Crystal  Space group  Case  Functional  Remark  Result
LiRh6Si4  P-6m2  -  HSE  -  theoretical bandgap energy 0.00 eV
V2RhSi2  P4/mbm  on the lattice of Ti2RhSi2  GGA-PBEsol  -  magnetic moment per atom 0.29 μ_B/atom
CdSnS2  P4/mmm  -  r²SCAN  -  crystallographic density Dx 5.510 g/cm³; mean distance to the closest neighbouring atom 2.807 angstrom; a 3.981 angstrom; unit-cell parameter c 5.615 angstrom; average Cd-site bond length (6 nearest neighbors) 2.812 angstrom
LiIn2SbS2  I-4m2  on the lattice of LiIn2AsS2  LAK  -  theoretical lowest direct band-gap energy E_dir 0.686 eV
Li4AgCl5  R3m  -1% uniaxial strain along [1-100]  r²SCAN  -  a 3.878 angstrom; unit-cell parameter c 49.15 angstrom; crystallographic density Dx 2.416 g/cm³; mean distance to the closest neighbouring atom 2.374 angstrom; minimum first-shell distance around Cl 2.353 angstrom; maximum first-shell Cl–neighbour separation r_max 2.598 angstrom
Ni2CuSn  I4/mmm  -1% biaxial strain in the (001) plane  r²SCAN  without LO-TO splitting  highest Γ-point phonon frequency 245 cm^-1
CsLiSe  P4/nmm  -  r²SCAN  -  hole eff. mass (directional harmonic avg.) 1.040 m₀
Hg3STe2  C2  -  GGA-PBEsol  -  softest optical mode frequency at q = 0 (negative if unstable) 24.49 cm^-1
Y2Rh  Fm-3m  -  SevenNet-0 (machine-learned potential)  -  bulk modulus B0 77 GPa
TiNH  F-43m  -  SCAN  -  cell volume per atom 8.4 Å³/atom
SrSiP2  I-42d  -  GGA-PBEsol  doubtful  static εr 17.0
Cs2SrOsO6  Fm-3m  -  DFT-LDA  -  birefringence (ne − no) 0.000
ordered Zr1.5Ti0.5N2O  Cm  -  HSE  -  crystallographic density Dx 5.231 g/cm³; mean distance to the closest neighbouring atom 2.029 angstrom; a 10.15 angstrom; b lattice parameter 4.217 angstrom; unit-cell parameter c 6.716 angstrom; lattice angle β of the conventional cell 115.2 deg
Be3MgCd2Se6  C2  -  r²SCAN  -  cell volume per atom 22.1 Å³/atom
Sc3ZrSn2  P-4m2  -  MS0  -  heat of formation -0.62 eV atom⁻¹
Ca2Hf3O8  C2/m  -  DFT-LDA  -  average electron effective mass 0.95 m₀